First-principles data

Pb2ZrTiO6 (P4mm), neutral Ti vacancy, Ti-rich / r2SCAN / variation of the total magnetic moment: 2 μB